Computed values

## SbB2As3 (P-6m2, #187)
PBE+D3(BJ) results
V/N: 20.8 Å^3/atom

## ZrMoSe3Te (P3m1)
optB88-vdW results
V/N: 25.0 Å^3/atom